CaSn4Se6, (100) film, about 9 Å thick (on the ordered crystal's own axes) | HSEsol | E<sub>vac</sub> − E<sub>F</sub>: 5.00 eV
MgCd<sub>4</sub>Se<sub>2</sub>Te<sub>3</sub> [R3m] | HSE06 | lattice constant a: 4.508 Å | length of lattice vector c: 55.21 Å | density ρ: 5.202 g/cc | mean nearest-neighbour distance: 2.732 Å | closest atom–atom distance: 2.658 Å
Sc<sub>2</sub>IrPt [P4/mmm], (1 1 0) face, 4.5 Å film | WC (remark: doubtful) | near-Fermi-level density of states (DOS, window half-width ≈ 0.2 eV): 0.655 states/eV per atom
Ta<sub>3</sub>Mo [P4/nmm], neutral V<sub>Mo</sub> defect, 32-atom cell | mBEEF | near-Fermi-level density of states (DOS, window half-width ≈ 0.4 eV): 1.027 states/eV per atom
In<sub>5</sub>Ga<sub>2</sub>P<sub>5</sub>As<sub>2</sub> [Cm], Ge<sub>Ga</sub> defect (next to 4 P), 1 in 6 | vdW-DF | calculated energy of the lowest unoccupied state relative to the highest occupied state: 0.000 eV
NbRu<sub>3</sub> [P6<sub>3</sub>/mmc] | HSE06 | near-Fermi-level density of states (DOS, window half-width ≈ 0.2 eV): 0.893 states/eV per atom
RbGa<sub>2</sub>F<sub>7</sub> [Cmmm] | r2SCAN | conduction-band effective mass: 0.47 m₀
Ta2O5 [Pmmn], Cr substituting for Ta, 6.25% Cr | B1WC | calculated widest DOS gap near the Fermi level E<sub>F</sub>: 2.352 eV | calculated energy of the lowest unoccupied state relative to the highest occupied state: 2.352 eV | net spin magnetic moment per cell: 1 μ_B | maximum atom-resolved spin moment: 1.112 μ_B; vs lab value: Ta2O5 (phase not stated): band gap 4.0 eV (n-type)
Sc3MoN4 [P2/c], (010) surface, 12.4 Å film | r2SCAN | ionisation energy: 2.02 eV
LiBeN [P2<sub>1</sub>/c], (0 0 1) face, 11.8 Å film | N12 | EA: 3.13 eV
Ba<sub>8</sub>Cu<sub>5</sub>AuZn<sub>2</sub> [Fmm2] | LDA (remark: doubtful: it includes the strain energy of another functional's geometry) | formation enthalpy: -0.10 eV atom⁻¹
In<sub>2</sub>Al<sub>3</sub>P<sub>3</sub>As<sub>2</sub> [Imm2], (1 0 0) face, 8.1 Å film | r2SCAN+D3(BJ)-ATM | E<sub>surf</sub>: 0.91 J m-2
CaNiGa<sub>4</sub> [Pmma] | PBEsol | near-Fermi-level density of states (DOS, window half-width ≈ 0.4 eV): 0.331 states/eV per atom | Voigt–Reuss–Hill shear modulus: 40.17 GPa | Young's modulus (Voigt–Reuss–Hill average): 101.8 GPa | ν<sub>VRH</sub>: 0.267 | polycrystalline longitudinal elastic wave velocity v<sub>l</sub>: 4.521 km/s | isotropic aggregate V<sub>S</sub>: 2.550 km/s
Sr<sub>2</sub>Cu<sub>4</sub>GeAs<sub>3</sub> [P-4m2], neutral As<sub>i</sub> defect, 30-atom cell | r2SCAN | near-Fermi-level density of states (DOS, window half-width ≈ 0.4 eV): 0.332 states/eV per atom
Ag4SnBi [F-43m] | HSE06 | near-Fermi-level density of states (DOS, window half-width ≈ 0.4 eV): 0.302 states/eV per atom
In<sub>6</sub>PSb<sub>5</sub> [C2/m], (1 1 0) face, 7.9 Å film | HSE06 | calculated minimum direct band gap: 0.802 eV